a free-standing (211) film of 5 cation layers cut from antipolar orthorhombic (Pbca) ZrO2, indexed on a 10.1 × 5.3 × 5.1 Å cell, with 3 HF taken up on each face per 91 Å² cell by r²SCAN+rVV10 (remark: not checked against measurements) -> diagonal component of the surface stress tensor along the 7.32 Å cell edge (tension positive) 2.89 N/m, surface stress component perpendicular to the 7.32 Å axis (positive in tension) 2.69 N/m, unsigned shear surface stress along the cell's 7.32 Å side 0.55 N/m